Computed values

low-density amorphous InGaZnO4 (5.53 g/cm³), O atom (bonded to 5 Zn; 2.52 Å from the defect) at interstitial H (charge -1; as H on metal; nearest metals Zn at 1.7 Å, Zn at 1.9 Å, Zn at 2.1 Å, Ga at 2.7 Å and Zn at 2.7 Å); HSE06 on r²SCAN geometries (remark: such values missed their lab check; a learned potential made the glass; usually not the lowest form at this charge); ¹⁷O quadrupole coupling constant (C_Q) 3.29 MHz
2H-WSe2 (P63/mmc) substitutionally doped with niobium to 5.0×10²⁰ cm⁻³ (3.12% of the tungsten sites), layered bulk crystal, periodically repeated neutral dopants, lattice parameters fixed at the undoped r2SCAN+rVV10 values; r²SCAN+rVV10 (remark: not checked against measurements; rough, as the carriers share unlike valleys); mean lattice strain Δa/a on cell relaxation -0.017 %; Δc/c upon cell relaxation -0.513 %; stress-free strain perpendicular to c 0.231 %; linear lattice dilation per unit dopant density -0.33 Å^3; theoretical shift in band-gap energy when only the dopants' lattice strain is included -0.027 eV
α-Al2O3 (space group R-3c), C on O's site, charge +3, C1 symmetry, local vibrational mode: the 2nd highest of 2, an asymmetric O-C-O stretch; r2SCAN meta-GGA (remark: its lab check passed, but had no case like this; may lie within the host's longitudinal optical band); Δω_harm (¹²C→¹³C at defect C) -16.5 cm^-1; Δω_harm (¹⁶O → ¹⁸O at an O site 1.45 Å from the defect C) -10.0 cm^-1
germanium atom replacing tin in a free-standing 1T-SnSe2 monolayer; r²SCAN+rVV10 (remark: such values missed their lab check); (+2/0) CTL above the VBM -0.24 eV; (+2/0) CTL below the CBM 1.34 eV; ε(+2/0) vs. vacuum -6.58 eV
surface reaction SiHN(C(CH3)(NCH3))(CH3)(ads) → SiN(C(CH3)(NCH3))(CH3)(ads) + H(ads) on Ru(0001); rev-vdW-DF2; d_TS(Si-H), breaking bond 2.10 angstrom; rigid-slab imaginary frequency at the first-order saddle point, given as a positive number 357 cm^-1; Bader charge on the adsorbate in the transition state (net) -0.26 e; zero-point energy correction to the forward activation energy -0.08 eV
Ti_B defect in a freestanding h-BN monolayer; r²SCAN+rVV10 (remark: the conduction band edge is a weakly bound state; such values missed their lab check); (+1/0) CTL below the CBM 4.08 eV
atomic chlorine adsorbed as a layer on Si-terminated tetragonal WSi2(112), slab area 1.24 × 10⁻¹⁴ cm² per cell; r²SCAN+rVV10//rev-vdW-DF2 (remark: not checked against measurements; the surface itself rearranges; may be far too high, as forms that rebuild the surface were set aside); average formation energy per adsorbate with respect to Cl2 gas, 12.9 adsorbates/nm² -1.63 eV; average formation energy per adsorbate with respect to Cl2 gas, 14.5 adsorbates/nm² -0.93 eV
magnesium- and titanium-codoped wurtzite GaN, with 8.33% and 8.33% of cation sites occupied, respectively, (0001) film, in-plane biaxial strain 0%, a single quasi-random Ga40Mg4Ti4N48 configuration; HSE06 on r²SCAN+rVV10 geometries (remark: this method missed its lab check); theoretical E_gap (counting any defect levels) 3.0 eV
amorphous SiO2 with 4.1 OH per nm², reaction [CH3O3S]* + HfCp(NMe2)3 → NMe2* + [CH3O3S]Hf(C5H5)(NMe2)2 (HfCp(NMe2)3 = (cyclopentadienyl)tris(dimethylamido)hafnium) at a full inhibitor layer of methanesulfonic acid (bound by MeSO3H + OH* → CH3SO3* + H2O; 3.4 per nm²), 1.45 nm² cell, gas at 10 Pa; transition-state theory on HSE06-D3(BJ)//r²SCAN+rVV10 (remark: not checked against measurements; one patch of a glass that a learned potential made; the slab has a lower form; with estimated vibrations); log10 of the desorption rate constant of the gaseous product in s⁻¹ at 250 °C 12.9
Si(001)-(2×1):Cl at an in-plane strain of +3.0%, reaction C (second layer) + Si (top layer) → C (top layer) + Si (second layer) (direct exchange between the top two layers; the two bonded atoms swap places directly, with no adatom or vacancy to help), slab model with a 2.51 nm² lateral cell; rev-vdW-DF2//r²SCAN+rVV10 (remark: not checked against measurements); reaction energy 1.09 eV
interstitial hydrogen near the interface between amorphous Al2O3 and the underlying amorphous In3GaZn2O8, 2.5 Å into the amorphous In3GaZn2O8 from interface 1, bonded to 1 O at charge +1, bonded to 1 O at charge -1, Fermi level at the VBM of amorphous In3GaZn2O8, against H2 molecules; HISS (remark: one site in one model; the H stays a proton, with its electrons on the stack's own atoms; not checked against measurements); formation energy of the defect with charge q = -1 3.37 eV
HfO2 (polar orthorhombic Pca2₁) doped with Cd on 6.25% of the cation sublattice and charge-balanced by vacancies on 3.12% of O sites, σ = 0, Hf30Cd2O62 SQS (one configuration), homogeneous P reversal through P4_2/nmc; r2SCAN meta-GGA (remark: the same calculation in r2SCAN+rVV10 missed its lab check; the tetragonal structure is distorted; real films switch at far lower fields); homogeneous-switching coercive field from the path's steepest slope, forward 16.7 MV/cm; backward intrinsic coercive field (maximum-slope estimate from the switching path) 11.5 MV/cm
a free-standing (010) film of 6 cation layers cut from antipolar orthorhombic (Pbca) Hf0.5Zr0.5O2, indexed on a 10.0 × 5.2 × 5.1 Å cell, Hf and Zr in alternate planes, at -3% biaxial strain, bare; r²SCAN+rVV10 (remark: not checked against measurements; the k-mesh can miss a band edge); electron affinity measured from the bulk E_C to the mean of the two surface vacuum levels 3.68 eV
Si(100)-(2×1):H with one H per dimer atom, reaction MoCl5 → MoCl4* + Cl* (opening one of the surface's Si-Si bonds), A = 1.18 nm², P = 10 Pa; transition-state theory on r²SCAN+rVV10 (remark: this method missed its lab check on sticking probabilities; a lower path may exist; with estimated vibrations); log10 of the prefactor of the reaction from the adsorbed state in s⁻¹ at 250 °C 12.0; log10 of the rate constant from the adsorbed state in s⁻¹ at 250 °C 1.0
amorphous In-Ga oxide (In:Ga = 1:5), O atom (bonded to 3 Ga; 3.21 Å from the defect) at interstitial H (charge -1; as a hydroxyl; nearest metals Ga at 2.6 Å, Ga at 2.6 Å, Ga at 2.7 Å, Ga at 2.8 Å and Ga at 2.8 Å); HSE06 on r²SCAN geometries (remark: such values missed their lab check; a learned potential made the glass; metals trap two of the electrons, and in HSE06 such forms are almost never as stable as charge +1; includes a lasting rearrangement of the glass); ¹⁷O quadrupole coupling constant (C_Q) 4.83 MHz
a free-standing (001) film of 6 cation layers cut from tetragonal (P42/nmc) HfO2, indexed on a 3.6 × 3.6 × 5.2 Å cell, at -3% biaxial strain, bare; one-shot HSE06 on r²SCAN+rVV10 orbitals and geometries (remark: not checked against measurements); surface energy γ (mean of both faces, relative to the equally strained crystal) 1.2 J m-2; energy above the unstrained bulk P21/c phase 585.8 meV per cation; E_rel of the parent bulk at equal strain (ref. unstrained bulk m-phase, P21/c) 279.6 meV per cation
isolated S adatom on an unsupported 1T-PtS2 monolayer; rev-vdW-DF2; favored charge state with the Fermi energy at the gap centre 0.00 e
α-MoTe2, C dopant on a Te site; DD-RSH-CAM (remark: a less sure level); (0/-1) CTL above the VBM 0.76 eV; (0/-1) CTL below the CBM 0.38 eV
H-covered AlN(0001)-2×2 with N adatoms, reaction Al(CH3)3(g) + H* → Al(CH3)2* + CH4(g) (exchange with a surface group; the molecule's C atom bonds to the surface group's H atom, and the rest of the molecule stays on the surface) at a surface N adatom, 1.00 nm² cell; RPBE//r²SCAN+rVV10 (remark: not checked against measurements); E_a from an intermediate 1.45 eV; TS energy vs. separated reactants 0.86 eV; E_a,rev (from an intermediate) 2.23 eV
Mo self-diffusion along the Σ3 (112)[1-10] symmetric tilt grain boundary in bcc Mo; RPBE (remark: the same calculation in r2SCAN missed its lab check); Q = E_f + E_m along [1-10] (E_f = 0 if no defect must form) 3.67 eV; Q = E_f + E_m along [11-1] (E_f = 0 if no defect must form) 3.46 eV
monoclinic ZrO2 (space group P21/c), C on O's site, charge +3, spin 1/2, on the O site with 3 Zr at a mean 2.09 Å, about C1 symmetry, nucleus: Zr with 6 O at 2.03 to 2.32 Å and 1 C at 2.48 Å, 2.48 Å from the atom with the most spin; PBEsol on HSE06 geometries (remark: the isotropic part lacks core polarization); axial hyperfine parameter b of ⁹¹Zr (defined by A∥ = a + 2b) -7.76 MHz
gas-phase reaction Sn(NH2)2 → Sn(NH2) + NH2; ωB97M(2)//PBE0-D3(BJ) (remark: not checked against measurements); BDE at 298 K 322.0 kJ/mol
gaseous IrF(CO), name: carbonylfluoroiridium; ωB97M-V//ωB97X-D3(BJ); Ir 5d contribution to the orbital from which the electron is removed in vertical ionisation 61 %; F 2p contribution to the orbital from which the electron is removed in vertical ionisation 22 %; O 2p contribution to the orbital from which the electron is removed in vertical ionisation 10 %; C 2p contribution to the orbital from which the electron is removed in vertical ionisation 5 %; RMS radius of the orbital vacated by vertical ionization 1.6 angstrom
ordered Ga0.125Al0.875N (space group Cm, No. 8), Ni dopant on a Ga site, ordered alloy; r2SCAN meta-GGA; nearest-neighbour Ni–N distance, charge state -1 2.00 angstrom; magnitude of the Ni displacement from its lattice site for defect charge -1 0.05 angstrom; nearest-neighbour Ni–N distance, charge state -2 2.01 angstrom; magnitude of the Ni displacement from its lattice site for defect charge -2 0.27 angstrom
gas-phase reaction Sr(NEt2)2 → Sr(NEt2) + NEt2; PBE0-D3(BJ); r(Sr-N), leaving ligand, reactant geometry 2.316 angstrom; cumulative Wiberg-Mayer bond order of the leaving ligand to the remaining fragment 0.35; inverse compliance constant of the breaking bond 143 N/m; sum of Bader atomic charges over the leaving ligand in the reactant -0.78 e; unrelaxed electronic dissociation energy 259 kJ/mol
gas-phase dipolar dissociation e⁻ + P(CF3) → CF3⁺ + P⁻ + e⁻; CCSD(T)//ωB97X-D3(BJ) (remark: not checked against measurements); thermochemical threshold at 0 K 10.90 eV
CH3NH2* on Si-terminated CoSi2(111); RPBE//rev-vdW-DF2 (remark: the same calculation in rev-vdW-DF2 missed its lab check on binding energies); ΔG_ads (harmonic approximation, 200 °C, 10 Pa) 0.68 eV; ΔG_ads (harmonic approximation, 300 °C, 10 Pa) 0.92 eV; ΔG_ads (harmonic approximation, 400 °C, 10 Pa) 1.16 eV
Al3V (space group I4/mmm, No. 139), Al–V vacancy pair, D0_22 structure; RPBE (remark: the same calculation in r2SCAN missed its lab check on diffusion in compounds; uses lower magnetic states in which it wasn't relaxed); effective defect formation energy in the stoichiometric compound at 300 °C 2.59 eV
cubic diamond (C), substitutional N dopant, spin-1/2 defect with charge 0 in a roughly C_3v configuration; r²SCAN on HSE06 geometries; net unpaired spin on all carbon atoms combined 0.83 electrons; net unpaired spin on all nitrogen atoms combined 0.17 electrons
gas-phase reaction Pd(hfac)2 + H2 → PdH(hfac) + Hhfac, hfac: hexafluoroacetylacetonato; ωB97M-V; transition-state imaginary wavenumber (magnitude) 539 cm^-1; r_TS(H-H, breaking) 0.918 angstrom; d_TS(Pd-O), breaking bond 2.989 angstrom; forming O-H bond length in the transition state 1.475 angstrom; forming Pd-H bond length in the transition state 1.636 angstrom
the reaction Ir(EtCp)(cod)* → Ir(cod)* + (EtCp)* on Ir(111) precovered with 0.6 (EtCp) per nm², 1.61 nm² cell, cod: 1,5-cyclooctadiene; r²SCAN+rVV10//rev-vdW-DF2 (remark: the same calculation in rev-vdW-DF2 missed its lab check on clean surfaces' barriers; a lower path, on which other bonds change too, may exist; any barrier to entering the layer is left out; the saddle is mainly another motion than the bond's breaking); saddle-point energy with respect to the gaseous reactant -0.37 eV
an adatom of Hf on free-standing monolayer 2H-WSe2; rev-vdW-DF2 (remark: such values missed their lab check); (+2/+1) CTL above the VBM -0.64 eV; (+2/+1) CTL below the CBM 2.24 eV; ε(+2/+1) vs. vacuum -5.96 eV